- AuSn2Sb2 (Pbam): r2SCAN+rVV10 colour CIELAB (L*) 89, colour CIELAB (a*) 0.00, colour CIELAB (b*) -1, colour CIELAB (C*) 1
- orthorhombic IrLaB (Cmce): r2SCAN colour CIELAB (L*) 72, colour CIELAB (a*) 0.00, colour CIELAB (b*) -2, colour CIELAB (C*) 2
- orthorhombic Zn3AuHf4 (Pmm2): r2SCAN colour CIELAB (L*) 73, colour CIELAB (a*) 4, colour CIELAB (b*) 5, colour CIELAB (C*) 6
- tetragonal Sc2Rb2Sb2S (I4/mmm): r2SCAN+rVV10 colour CIELAB (L*) 65, colour CIELAB (a*) -4, colour CIELAB (b*) -5, colour CIELAB (C*) 6